{"formula": "surface of dried amorphous SiO2, with exposed Si atoms under strain and 1.4 free OH per square nanometre", "case": "surface Si atom (bonded to 4 O, and to O of the adsorbate; 1.0 Å below the adsorbate-free surface's top heavy atom) beside intact adsorbed H2O2, areal coverage of 0.69 per square nanometer", "xc": "r²SCAN+rVV10", "remark": "one small patch, and a learned potential made the glass; the surface is metastable, as it has a lower form", "distance from Si to its nearest bonded O neighbour [Å]": 1.66, "length of the longest silicon–oxygen bond [Å]": 1.80, "d(Si–O_ads) [Å]": 1.82}